{"formula": "Zr2NbCN2", "sg": "Imm2", "xc": "PET-MAD-S 1.6 (machine-learned potential)", "enthalpy of formation [eV/atom]": -1.48}
{"formula": "Sn7Ge3Si6", "sg": "Pm", "xc": "DFT (PBEsol)", "enthalpy of formation [eV/atom]": 0.15}
{"formula": "Zr5C2N3", "sg": "R-3m", "xc": "DFT (PBE)", "remark": "doubtful: it includes the strain energy of another functional's geometry", "enthalpy of formation [eV/atom]": -1.50}
{"formula": "ZrTaSi4", "sg": "F222", "xc": "DFT (PBE)", "enthalpy of formation [eV/atom]": -0.52}
{"formula": "SrCdSnH2", "sg": "P3m1", "xc": "DFT (PBEsol)", "enthalpy of formation [eV/atom]": -0.34}
{"formula": "Si2GeO6", "sg": "C222", "xc": "DFT (PBEsol)", "enthalpy of formation [eV/atom]": -2.43}
{"formula": "MgZnGe4O10", "sg": "Amm2", "xc": "DFT (PBEsol)", "remark": "doubtful: it includes the strain energy of another functional's geometry", "enthalpy of formation [eV/atom]": -1.82}
{"formula": "Sn4C3Ge", "sg": "R3m", "xc": "DFT-LDA", "remark": "doubtful: it includes the strain energy of another functional's geometry", "enthalpy of formation [eV/atom]": 0.82}
{"formula": "W3MoSe6Te2", "sg": "P3m1", "xc": "PBE+D3(BJ)", "enthalpy of formation [eV/atom]": -0.44}
{"formula": "In2GaAlO6", "sg": "Cm", "xc": "MS2", "remark": "doubtful: it includes the strain energy of another functional's geometry", "enthalpy of formation [eV/atom]": -1.94}
{"formula": "copper(I) sulfide", "sg": "Pn-3m", "xc": "PET-MAD-S 1.6 (machine-learned potential)", "enthalpy of formation [eV/atom]": -0.11, "observed": "Cu2S (P21/c): formation enthalpy = -19 kcal/mol, or -0.275 eV/atom (crystalline, from alpha sulfur)"}
{"formula": "Mg2HfSiO6", "sg": "Cc", "xc": "DFT (PBEsol)", "enthalpy of formation [eV/atom]": -3.03}
{"formula": "Ge2BiSbTe5", "sg": "P3m1", "xc": "DFT-LDA", "remark": "doubtful: it includes the strain energy of another functional's geometry", "enthalpy of formation [eV/atom]": -0.11}
{"formula": "Li4OI2", "sg": "I4/mmm", "xc": "r2SCAN meta-GGA", "remark": "doubtful: it includes the strain energy of another functional's geometry", "enthalpy of formation [eV/atom]": -1.71}
{"formula": "Hf8C3N3", "sg": "C2/m", "xc": "LAK", "remark": "doubtful: it includes the strain energy of another functional's geometry", "enthalpy of formation [eV/atom]": -1.22}
{"formula": "Ti3CN2", "sg": "Immm", "xc": "DFT (PBE)", "enthalpy of formation [eV/atom]": -1.49}
{"formula": "Ti2ZrVSe8", "sg": "P-3m1", "xc": "MACE-MPA-0 (machine-learned potential)", "remark": "doubtful: it includes the strain energy of another functional's geometry", "enthalpy of formation [eV/atom]": -1.03}
{"formula": "Pb2ZrSnSe6", "sg": "Cm", "xc": "DFT (PBE)", "remark": "doubtful: it relaxed to a cell whose proportions differ from the given one's by over 8%", "enthalpy of formation [eV/atom]": -0.61}
{"formula": "KBiO2", "sg": "R-3m", "xc": "SevenNet-0 (machine-learned potential)", "enthalpy of formation [eV/atom]": -1.36}
{"formula": "GaAl2P2Sb", "sg": "P3m1", "xc": "DFT-LDA", "enthalpy of formation [eV/atom]": -0.30}
{"formula": "HfCrAlC", "sg": "P6_3mc", "xc": "DFT-LDA", "remark": "doubtful: it includes the strain energy of another functional's geometry", "enthalpy of formation [eV/atom]": -0.39}
{"formula": "Hf3GeO8", "sg": "P-4m2", "xc": "DFT (PBEsol)", "enthalpy of formation [eV/atom]": -3.04}
{"formula": "LaYAl2O6", "sg": "I-42m", "xc": "r2SCAN meta-GGA", "remark": "doubtful: it includes the strain energy of another functional's geometry", "enthalpy of formation [eV/atom]": -3.60}
{"formula": "Tl2ClBr", "sg": "R-3m", "xc": "DFT (PBEsol)", "enthalpy of formation [eV/atom]": -0.92}